First-principles data

1. monoclinic SrP2 (P21/c, no. 14): r2SCAN B0 42 GPa
2. Zn2Mo3O8 (P63mc): r2SCAN+U B0 191 GPa
3. SrZnV(PO4)2 (P-1): r2SCAN+U B0 90 GPa
4. tetragonal Zr2Pt2GaBi (I-42d, no. 122): r2SCAN B0 136 GPa